Computed values

r²SCAN run on tetragonal Ni12Fe3Si (P4/mmm, no. 123) finished: number of electrons in occupied 3d states per Fe atom = 6.6, occupied Fe 3d band center relative to the Fermi level = -3.86 eV, number of electrons in occupied 3d states per Ni atom = 8.8, occupied Ni 3d band center relative to the Fermi level = -2.47 eV, number of electrons in occupied 3p states per Si atom = 3.1, occupied Si 3p band center relative to the Fermi level = -5.17 eV